r2SCAN meta-GGA gives BaPbZr2O6 (Amm2) (remark: doubtful) a shortest distance from Pb to its first shell of neighbours of 2.357 Å and a longest distance from Pb to its first shell of neighbours of 2.357 Å.

WC predicts that tetragonal Al7 Sn1 (#123) (remark: doubtful) has a density of states within about 0.2 eV of the Fermi level of 0.389 states/eV per atom.

GGA-PBEsol gives MgZn2S3 (Pmn21) a density of 3.429 g/cm³, a mean distance to the nearest neighbour of 2.339 Å, a lattice constant a of 3.848 Å, a lattice constant b of 11.63 Å, a lattice constant c of 5.436 Å and a mean distance from the Zn site to its 4 nearest neighbours of 2.331 Å.

GGA-PBEsol predicts that monoclinic Hf3 Ni1 Si4 (#6) (at 7.5 GPa) has a lattice constant a of 5.035 Å, a lattice constant b of 3.760 Å, a lattice constant c of 6.469 Å, a density of 9.767 g/cm³, a mean distance to the nearest neighbour of 2.446 Å and a mean distance from the Hf site to its first shell of neighbours of 2.851 Å.

r2SCAN meta-GGA gives hexagonal Ge1 Si1 (#194) (remark: doubtful: it includes the strain energy of another functional's geometry) a formation energy of 0.47 eV/atom.

PET-OMAD-S (machine-learned potential) gives hexagonal Cu6 Ir1 Rh1 (#187) a bulk modulus of 191 GPa.

GGA-PBEsol gives Cd2SeTe (R3m) a density of 5.747 g/cm³, a mean distance to the nearest neighbour of 2.681 Å, a lattice constant a of 4.450 Å, a lattice constant c of 21.80 Å and a mean distance from the Cd site to its 4 nearest neighbours of 2.727 Å.

r2SCAN meta-GGA predicts that a two-dimensional crystal of Ga1 In1 S1 Se1 (-1% biaxial strain in its plane) has a theoretical band gap of 1.79 eV.

GGA-PBE gives Nb6Mn3Ni3C2 (Imm2) a net magnetic moment of 0.03 μB/atom.

GGA-PBE predicts that TiNbC2 (P4/mmm) has a density of states within about 0.2 eV of the Fermi level of 0.324 states/eV per atom and a mean Fermi velocity of 6.217 10⁵ m/s.

r2SCAN+rVV10 predicts that trigonal La1 O6 Sc2 Y1 (#164) (+5.4% shear strain between [11-20] and [0001]) has a theoretical smallest direct gap of 3.685 eV.

GGA-PBEsol predicts that orthorhombic Mg7 Pb1 Se6 Te2 (#38) (-1.2% uniaxial strain along [001]) has a lattice constant a of 4.352 Å, a lattice constant b of 17.55 Å, a lattice constant c of 12.22 Å, a density of 3.935 g/cm³, a mean distance to the nearest neighbour of 2.615 Å and a shortest distance from Se to its first shell of neighbours of 2.549 Å.